{"compound": "ε-iron monosilicide", "system": "Sn substituting for Fe, doped with 6.25% tin", "method": "AK13", "remark": "doubtful: the moment doesn't fit the electron count, so bands are partly filled on this k-mesh", "net magnetic moment of the simulation cell (spin only) [μ_B]": 9.837, "max. atomic spin moment ms [μ_B]": 1.136}